r2SCAN+rVV10 run on CaZrNi2As2 (P-3m1) finished: net magnetic moment = 0.00 μB/atom